DFT results

Q: What does r2SCAN give for the tetragonal BaAgInSn2 (103) surface in I-4m2 (remark: on the In side of (103), C next to Ba, H to Ba and Sn)?
A: The barrier to splitting gaseous CH4 in r2SCAN is 2.039 eV, the barrier to splitting adsorbed CH4 in r2SCAN is 2.19 eV and the transition-state energy for splitting CH4 in r2SCAN is 2.04 eV.

Q: What does r2SCAN give for the (101) facet of triclinic CuV2O6 (copper metavanadate) in P-1 (remark: on (101), C next to Cu, H to Cu and O)?
A: The barrier to splitting gaseous CH4 in r2SCAN is 1.45 eV, the barrier to splitting adsorbed CH4 in r2SCAN is 1.57 eV and the transition-state energy for splitting CH4 in r2SCAN is 1.45 eV.

Task: estimate the r2SCAN result for the trigonal Sc2Pd3Sn (0001) surface in P-3m1 (remark: on (0001), next to Pd and Sc).
Answer: barrier to splitting gaseous CH4 in r2SCAN 1.283 eV, barrier to splitting adsorbed CH4 in r2SCAN 1.38 eV, transition-state energy for splitting CH4 in r2SCAN 1.28 eV and energy of CH4's fragments side by side in r2SCAN 0.24 eV

Task: estimate the r2SCAN result for the double perovskite barium nickel tungstate (111) surface (remark: on (111), C next to Ba and Ni, H to Ba, Ni and O).
Answer: barrier to splitting gaseous CH4 in r2SCAN 1.08 eV, barrier to splitting adsorbed CH4 in r2SCAN 1.21 eV and transition-state energy for splitting CH4 in r2SCAN 1.08 eV

Q: What does r2SCAN give for the monoclinic Cu2HgGeSe3S (010) surface in Cm (remark: on the CuSe side of (010), C next to Cu, H to Cu and Se)?
A: The barrier to splitting gaseous CH4 in r2SCAN is 1.687 eV, the barrier to splitting adsorbed CH4 in r2SCAN is 1.79 eV and the transition-state energy for splitting CH4 in r2SCAN is 1.69 eV.

Task: estimate the r2SCAN result for the tetragonal TaPd (110) surface in P4/nmm (remark: on (110), next to Ta).
Answer: barrier to splitting gaseous CH4 in r2SCAN 0.363 eV, barrier to splitting adsorbed CH4 in r2SCAN 0.49 eV, transition-state energy for splitting CH4 in r2SCAN 0.36 eV and energy of CH4's fragments side by side in r2SCAN -1.24 eV

Task: estimate the r2SCAN result for the (110) surface of HgSnAs2 in I-42d (remark: on (110), C next to Sn, H to As).
Answer: barrier to splitting gaseous CH4 in r2SCAN 1.606 eV, barrier to splitting adsorbed CH4 in r2SCAN 1.69 eV, transition-state energy for splitting CH4 in r2SCAN 1.61 eV and energy of CH4's fragments side by side in r2SCAN -0.04 eV

Q: What does r2SCAN give for the (123) surface of Mg3Zn11 in Immm (remark: on (123), next to Zn)?
A: The barrier to splitting gaseous CH4 in r2SCAN is 1.789 eV and the transition-state energy for splitting CH4 in r2SCAN is 1.79 eV.

Q: What does r2SCAN give for the α-hafnium (0001) surface (remark: on (0001))?
A: The barrier to splitting gaseous CH4 in r2SCAN is 0.459 eV, the energy of CH4's fragments side by side in r2SCAN is -1.43 eV and the transition-state energy for splitting CH4 in r2SCAN is 0.46 eV.

Q: What does r2SCAN give for the tetragonal Ta5Pd2 (001) surface in I4/mmm (remark: on the Ta side of (001), next to Ta)?
A: The barrier to splitting gaseous CH4 in r2SCAN is 0.767 eV, the barrier to splitting adsorbed CH4 in r2SCAN is 0.85 eV, the transition-state energy for splitting CH4 in r2SCAN is 0.77 eV and the energy of CH4's fragments side by side in r2SCAN is -0.50 eV.

Q: What does r2SCAN give for the (111) surface of TiGa2Al in P4/mmm (remark: on (111), next to Ti)?
A: The barrier to splitting gaseous CH4 in r2SCAN is 1.371 eV and the transition-state energy for splitting CH4 in r2SCAN is 1.37 eV.

Q: What does r2SCAN give for the tetragonal Ta3Ni4 (001) surface in I4/mmm (remark: on the second side of (001), next to Ni)?
A: The barrier to splitting gaseous CH4 in r2SCAN is 0.722 eV and the transition-state energy for splitting CH4 in r2SCAN is 0.72 eV.

Task: estimate the r2SCAN result for the Zr2AlC MAX phase (0001) surface (remark: on the Zr side of (0001), next to Zr).
Answer: barrier to splitting gaseous CH4 in r2SCAN 0.171 eV, energy of CH4's fragments side by side in r2SCAN -2.44 eV and transition-state energy for splitting CH4 in r2SCAN 0.17 eV

Task: estimate the r2SCAN result for the tetragonal MgIrIn4 (110) surface in I4/mcm (remark: on the first side of (110), next to Ir).
Answer: barrier to splitting gaseous CH4 in r2SCAN 1.192 eV and transition-state energy for splitting CH4 in r2SCAN 1.19 eV

Task: estimate the r2SCAN result for the orthorhombic Sc2Pt3Si5 (101) surface in Ibam (remark: on (101), next to Pt).
Answer: barrier to splitting gaseous CH4 in r2SCAN 1.241 eV, barrier to splitting adsorbed CH4 in r2SCAN 1.38 eV and transition-state energy for splitting CH4 in r2SCAN 1.24 eV

Task: estimate the r2SCAN result for the hexagonal PrAg2Zn3 (11-21) surface in P6/mmm (remark: on (11−21), C next to Pr, H to Pr and Zn).
Answer: barrier to splitting gaseous CH4 in r2SCAN 1.14 eV, barrier to splitting adsorbed CH4 in r2SCAN 1.42 eV and transition-state energy for splitting CH4 in r2SCAN 1.14 eV